DFT results

HSE06 hybrid DFT predicts that Ga2AlSb3 (space group P3m1) has a calculated band gap of 0.62 eV.
Stillinger-Weber (force field) predicts that CdHgTe2 (space group P3m1) (+1.5% biaxial strain in the (0001) plane) has an energy relative to the unstrained cell of 3.490 meV/atom and a mean in-plane stress, positive in tension of 1.091 GPa.
r2SCAN meta-GGA predicts that Cu2AgSn (space group Fm-3m) (under +3% shear between [110] and [001]) has a mean distance to the nearest neighbour of 2.690 Å, a shortest distance from Cu to its first shell of neighbours of 2.688 Å and a longest distance from Cu to its first shell of neighbours of 2.773 Å.
PET-OMat-S (machine-learned potential) predicts that C15 SrIr2 (uniaxial strain ε = -3.6% along [111]) has a volume of 19.2 Å³/atom.
DFT (PBE) gives Sc2YAl3O9 (space group Cmmm) a density of 4.496 g/cm³, a mean distance to the nearest neighbour of 1.932 Å, a lattice constant a of 5.193 Å, a lattice constant b of 15.64 Å, a lattice constant c of 3.671 Å and a mean distance from the Sc site to its 12 nearest neighbours of 2.588 Å.
DFT (PBEsol) predicts that Cs3Rb2Cl5 (space group P4/mmm) has a mean electron mass of 0.36 m_e.
DFT (PBE) predicts that ScInN2 (space group P4/mmm) (remark: without LO-TO splitting) has a top optical phonon of 492 cm-1.
PBE+D3(BJ) gives WS2 (space group P63/mmc) a calculated smallest direct gap of 1.833 eV. As measured, it has a smallest direct gap of 2.0 eV (300 K, A exciton transition energy, exciton binding not added).
revPBE+D3(BJ) gives Al4Se3S (space group P3m1) ((0001) in-plane biaxial strain of +1.5%) a volume of 23.5 Å³/atom.
r2SCAN meta-GGA gives Sr2ZrPbO6 (space group P4/mmm) a calculated smallest direct gap of 1.765 eV.
r2SCAN meta-GGA gives GeSi3O8 (space group P3) (-0.5% biaxial strain in the (0001) plane) a hole mass (harmonic mean over directions) of 1.909 m_e, an energy relative to the unstrained cell of 0.336 meV/atom and a mean in-plane stress, positive in tension of -0.330 GPa.
HSE06@PBE gives K2TaNbO6 (space group P4/mmm) ((001) in-plane biaxial strain of -1%) a calculated band gap of 3.52 eV. Measurements on unstrained KTa0.5Nb0.5O3 (alloy) find a band gap of 3.6 eV.